Computed values

## OH-terminated amorphous HfO2 (6.7 OH nm⁻²), reaction O-H* + HfCp(OMe)3 → O-Hf(C5H5)(OMe)2* + MeOH (HfCp(OMe)3 = (cyclopentadienyl)trimethoxohafnium), 1.19 nm² supercell, gas pressure 10 Pa
transition-state theory on ωB97M-V//r2SCAN+rVV10 results
remark: r2SCAN+rVV10 missed its lab check on sticking probabilities; one patch of a glass that a learned potential made
Arrhenius activation energy of the reaction from the adsorbed state (250 °C): 0.89 eV
log10 of the rate constant of the reaction from the adsorbed state in s⁻¹ (250 °C): 5.2
log10 of the reaction probability per collision (250 °C): 0.0

## clean W(110), reaction MoCl5 → MoCl4* + Cl* at a full inhibitor layer of 1-hexyne (bound by BuCCH → C6H9* + ½ H2; 5.4 per nm²), 1.48 nm² supercell, gas pressure 10 Pa
transition-state theory on rev-vdW-DF2//r2SCAN+rVV10 results
remark: not checked against measurements; an unconfirmed saddle; the adsorbed precursor is ionized, so this holds only at about one per cell; the top may be a constrained point on the way into the layer; with estimated vibrations
Arrhenius activation energy of the reaction from the adsorbed state (400 °C): 1.77 eV
log10 of the rate constant of the reaction from the adsorbed state in s⁻¹ (400 °C): -1.8
log10 of the forward rate per site in s⁻¹, ignoring the reverse reaction (400 °C): -8.6

## bare Cu(111), reaction HfCl4 → HfCl3* + Cl* at a full inhibitor layer of 1,2,4-triazole (bound by triazole → C2H2N3* + ½ H2; 5.4 per nm²), 1.48 nm² cell, gas at 10 Pa
transition-state theory on optB88-vdW//r2SCAN+rVV10 results
remark: not checked against measurements; from a constrained structure, not a true saddle; the inhibitors move aside, over an unknown barrier; with estimated vibrations
Arrhenius activation energy of the reaction from the adsorbed state (250 °C): 0.47 eV
log10 of the rate constant of the reaction from the adsorbed state in s⁻¹ (250 °C): 8.6
log10 of the reverse rate constant in s⁻¹ (250 °C): 7.0
log10 of the forward rate per site in s⁻¹, ignoring the reverse reaction (250 °C): 4.1

## amorphous Al2O3 with 7.2 OH per nm², reaction [C6H6N]* + MoO2Cl2 → Cl* + [C6H6N]MoO2Cl at a full inhibitor layer of aniline (bound by aniline + OH* → C6H6N* + H2O; 4.5 per nm²), 1.11 nm² cell, gas at 10 Pa
transition-state theory on optB88-vdW//r2SCAN+rVV10 results
remark: not checked against measurements; from a constrained structure, not a true saddle; one patch of a glass that a learned potential made; the constraint may raise the top; the slab has a lower form; with estimated vibrations
Arrhenius activation energy of the reaction from the adsorbed state (400 °C): 1.47 eV
log10 of the rate constant of the reaction from the adsorbed state in s⁻¹ (400 °C): 1.3
log10 of the reaction probability per collision (400 °C): -13.3